Calculated properties

Calculations on the LaPtAl3 (112) surface (space group #107) with r2SCAN yield a surface energy of 1.29 J/m2.
Calculations on RbSbS2 (space group #15) with HSE06 yield a computed least direct gap of 2.47 eV.
Calculations on SnMo5O8 (space group #14) with r2SCAN yield a shear modulus of 92 GPa and a Young's modulus of 234 GPa.
Calculations on BaCdZnAs2 (space group #129) with HSE06+D3 yield a net moment of 0.00 μB/atom.
With the Bethe-Salpeter equation (on r2SCAN's bands, from G0W0's gap), we obtain for LiDy4Al2TaO12 (space group #2) (gap: G0W0) (remark: 4f levels left out) a computed photon energy of the first bright exciton (counted from G0W0's gap) of 5.57 eV.
With HSE06, we obtain for Cs2RbH3 (space group P-3m1) a computed least direct gap of 3.39 eV.
With HSE06, we obtain for TlSbTeO6 (space group #74) a computed least direct gap of 3.57 eV.
With PBEsol, we obtain for PdAu3H (space group #123) a net moment of 0.00 μB/atom.